crystal  space group  functional  hole mass in the lightest direction within the layers in r2SCAN [mₑ]  ratio of the heaviest to the lightest hole mass within the layers in r2SCAN
tin disulfide  #12  derived from a calculation of effective masses (r2SCAN on HSE06+D3's structure, without spin-orbit coupling)  0.52  27.9